First-principles data

gaseous GaH2(NH3), name: amminedihydridogallium
functional: ωB97M-V//ωB97X-D3(BJ)
remark: not checked against measurements
vertical ionization energy: 6.55 eV
adiabatic ionization energy: 5.55 eV
adiabatic electron affinity (the anion is in loosely held pieces): 0.78 eV
anion vertical detachment energy (the anion is in loosely held pieces): 1.78 eV

gaseous SbCl2Br, name: bromodichloroantimony
functional: r²SCAN-D4//ωB97X-D3(BJ)
remark: not checked against measurements
vertical ionization energy: 10.11 eV
adiabatic ionization energy: 9.93 eV
vertical electron affinity: 0.58 eV
adiabatic electron affinity: 1.99 eV
anion vertical detachment energy: 3.50 eV

gaseous InPhCl2, name: dichloro(phenyl)indium
functional: r²SCAN-D4//ωB97X-D3(BJ)
remark: not checked against measurements
vertical ionization energy: 9.44 eV
adiabatic ionization energy: 9.23 eV
vertical electron affinity: 0.63 eV
adiabatic electron affinity: 1.84 eV
anion vertical detachment energy: 2.76 eV

gaseous AlH(PH3), name: hydrido(phosphine)aluminium
functional: CCSD(T)//ωB97X-D3(BJ)
remark: not checked against measurements
vertical ionization energy: 7.43 eV
adiabatic ionization energy: 6.98 eV
vertical electron affinity: 0.19 eV
adiabatic electron affinity: 0.29 eV
anion vertical detachment energy: 0.42 eV

gaseous AsCl2(OEt), name: dichloro(ethoxy)arsine
functional: r²SCAN-D4//ωB97X-D3(BJ)
remark: not checked against measurements
vertical ionization energy: 10.18 eV
adiabatic electron affinity: 1.43 eV
anion vertical detachment energy: 3.22 eV

gaseous Zr(SH), name: (sulfanyl)zirconium
functional: ωB97M-V//ωB97X-D3(BJ)
remark: not checked against measurements; a ground state's spin is unsure; the neutral has a lower form
vertical ionization energy: 6.41 eV
adiabatic ionization energy: 6.30 eV
vertical electron affinity: 1.06 eV

gaseous AlMe2(iBu), name: isobutyldimethylaluminium
functional: PBE0-D3(BJ)//ωB97X-D3(BJ)
vertical ionization energy: 8.84 eV
adiabatic ionization energy: 8.02 eV

gaseous GaMe2(CH2Ph), name: (benzyl)dimethylgallium
functional: r²SCAN-D4//ωB97X-D3(BJ)
remark: this method's mean absolute error is over its lab check's limit
vertical ionization energy: 7.74 eV

gaseous RuOF, name: fluorooxoruthenium
functional: PBE0-D3(BJ)//ωB97X-D3(BJ)
remark: not checked against measurements; a ground state's spin is unsure
vertical ionization energy: 9.29 eV
adiabatic ionization energy: 9.16 eV
vertical electron affinity: 1.81 eV
adiabatic electron affinity: 2.14 eV
anion vertical detachment energy: 2.78 eV

gaseous AlCp, name: (cyclopentadienyl)aluminium
functional: ωB97M-V//ωB97X-D3(BJ)
remark: not checked against measurements
vertical ionization energy: 8.07 eV
adiabatic ionization energy: 7.69 eV

gaseous MoCl4(PMe3), name: tetrachloro(trimethylphosphine)molybdenum
functional: r²SCAN-D4//ωB97X-D3(BJ)
remark: not checked against measurements
vertical ionization energy: 7.83 eV
adiabatic ionization energy: 7.77 eV
vertical electron affinity: 1.61 eV
adiabatic electron affinity: 2.49 eV
anion vertical detachment energy: 2.91 eV

gaseous ZrCl(OH), name: chloro(hydroxo)zirconium
functional: CCSD(T)//ωB97X-D3(BJ)
remark: not checked against measurements; a ground state's spin is unsure; not a one-electron transition, so may not be a spectrum's first strong band
vertical ionization energy: 7.03 eV

gaseous PF4, name: phosphorus tetrafluoride
functional: PBE0-D3(BJ)//ωB97X-D3(BJ)
remark: not checked against measurements
vertical ionization energy: 10.80 eV
adiabatic ionization energy: 7.71 eV
vertical electron affinity: 1.47 eV
adiabatic electron affinity: 2.87 eV
anion vertical detachment energy: 4.16 eV

gaseous SeBr2, name: selenium dibromide
functional: B2GP-PLYP-D3(BJ)//ωB97X-D3(BJ)
remark: not checked against measurements
vertical ionization energy: 8.94 eV
adiabatic ionization energy: 8.89 eV
vertical electron affinity: 1.09 eV
adiabatic electron affinity: 2.50 eV
anion vertical detachment energy: 3.61 eV

gaseous Al(tBu)3, name: tris(tert-butyl)aluminium
functional: ωB97M-V//ωB97X-D3(BJ)
vertical ionization energy: 8.20 eV
adiabatic ionization energy: 7.44 eV

gaseous LaCl3(NH3), name: amminetrichlorolanthanum
functional: CCSD(T)//ωB97X-D3(BJ)
remark: not checked against measurements
vertical ionization energy: 10.87 eV
adiabatic ionization energy: 9.86 eV
vertical electron affinity: 0.39 eV
adiabatic electron affinity: 0.77 eV
anion vertical detachment energy: 1.27 eV